DFT results

| crystal | method | remark | thermochemical onset at 0 K [eV] |
|---|---|---|---|
| dissociative attachment (e + LaO → La⁻ + O, gas phase) | PBE0-D3(BJ)//ωB97X-D3(BJ) | not checked against measurements; an atom's spin-orbit lowering may be too small | 7.26 |
| reaction FeF(CO)3(g) + e⁻ → FeF(CO)2(g) + CO⁺(g) + 2e⁻ | ωB97M-V//ωB97X-D3(BJ) | not checked against measurements; a ground state's spin is unsure | 14.93 |
| gas-phase dissociative ionization e⁻ + Mo(EtCp)(CO)(NO) → Mo(EtCp)(NO) + CO⁺ + 2 e⁻ | PBE0-D3(BJ)//ωB97X-D3(BJ) | not checked against measurements; the double hybrid and the other functionals disagree; a ground state's spin is unsure | 16.16 |
| dissociative electron attachment to gas-phase ScF2 yielding F⁻ and ScF | CCSD(T)//ωB97X-D3(BJ) | not checked against measurements | 3.09 |